Computed values

Compound & Case & Functional & Remark & Quadrupole coupling C_Q of ¹⁷O [MHz] & Field-gradient asymmetry η \\
\hline
non-crystalline In–Ga–Zn oxide with [In]:[Ga]:[Zn] = 2:3:1 & O atom (bonded to 2 In and 1 Zn; 2.91 Å from the defect) at an O vacancy (charge 0; the missing O was bonded to 3 In; nearest metals In at 1.4 Å, In at 2.1 Å, In at 2.2 Å, Ga at 3.1 Å and Zn at 3.3 Å) & r²SCAN & such values missed their lab check; a learned potential made the glass & 5.11 & 0.84 \\